First-principles data

La₃InO₆ (space group Cmc2₁) by r2SCAN's bands fitted to HSE06's (with spin-orbit coupling) => SOC-included HSE06 gap of the input bands 4.24 eV
Y₂GeO₅ (space group C2/c), temperature: 300 by DFT (r2SCAN) => lattice thermal conductivity along the most conductive direction at 300 K (BTE, r2SCAN) 3.36 W/m·K, isotope-pure κph at T = 300 K, averaged over directions (BTE, r2SCAN) 3.23 W/m·K, four-phonon scattering rate of heat-carrying phonons normalized to their total rate at 300 K (Boltzmann equation, r2SCAN functional) 8.2 %, phonon mean free path at which the normalized cumulative κL reaches 0.5 (BTE with r2SCAN, T = 300 K) 21.2 nm, lattice contribution to the thermal conductivity along a at 300 K (Boltzmann transport, r2SCAN functional) 3.28 W/m·K, lattice thermal conductivity along the b axis at 300 K (BTE, r2SCAN) 3.36 W/m·K
KAg4In8 (space group I4/mmm) by DFT (r2SCAN) => r2SCAN square-wire resistivity ρ (w = 8 nm, T = 300 K, any SOC correction included) 37.0 uOhm cm, electron Drude lifetime τD at T = 300 K from r2SCAN, with spin–orbit correction if any 7.2 fs, electron-phonon resistivity at 77 K in the Ziman approximation 5.76 uOhm cm, unscreened plasma frequency (r2SCAN, spin-orbit corrected where applicable) 5.18 eV, d ln ρe-ph/dT at T = 300 K (r2SCAN, SOC-corrected where applicable) 0.340 % per K, ρ_max/ρ_min over directions (r2SCAN, SOC-corrected where applicable) 1.22
Bi₁₂OsO₂₀ (space group I23) by DFT (r2SCAN) => average volume per atom 16.3 Å^3/atom
Ta₄N₅ (space group I4/m) by DFT (PBEsol) => Allen–Dynes logarithmic average frequency 19.9 meV, London penetration depth λL in the clean limit 47 nm, clean-limit coherence length 137 nm, Fermi-surface variation of the superconducting energy gap Δ 45 %, λ × mean-squared phonon energy 781 meV²
SmFe₄Al₈(211) slab (space group I4/mmm) by DFT (r2SCAN) => specific surface energy 1.85 J m-2
K2TcBr6 (space group Fm-3m) by hybrid DFT (HSE06) => calculated electronic band gap 2.50 eV
Gd2CCl (space group P63/mmc) by DFT (r2SCAN) => ΔHf -1.28 eV atom⁻¹
SnWO4 (space group Pnna) by r2SCANh => total magnetic moment per atom 0.00 μB/atom
TlWSbO6 (space group Ima2) by DFT (r2SCAN) => lattice thermal conductivity along the most conductive direction at 300 K (BTE, r2SCAN) 2.02 W/m·K
Lu₂MgS₄ thiospinel(311) slab by DFT (r2SCAN) => specific surface energy 0.85 J m-2
LaTh (space group P4/mmm) by r2SCAN+rVV10 => calculated electronic band gap 0.00 eV
AlTe (space group P6₃/mmc) by HSE06+D3 => ΔHf -0.39 eV atom⁻¹
PtSnSe (space group P2₁3) by hybrid DFT (HSE06) => calculated smallest direct band-gap energy Eg,dir 1.10 eV
SbTe₂(011̄1) slab (space group P3̄m1) by r2SCAN+rVV10 => specific surface energy 0.29 J m-2
V6AlGe (space group Pm-3), (111) surface by DFT (r2SCAN) => E_vac − EF 3.90 eV